| Compound | Symmetry | System | Functional | Work function φ [eV] |
|---|---|---|---|---|
| pyrite-type SiP2(001) surface | Pa-3 | slab thickness = 5.7 Å | optB88-vdW | 4.8 |